- δ-YH₂ [Fm3̄m]: the relaxation of a second structure type (r²SCAN) DFT bandgap difference (rutile-type minus original structure) 0.00 eV, ΔV/V_initial (initial phase → rutile phase) 14.2 %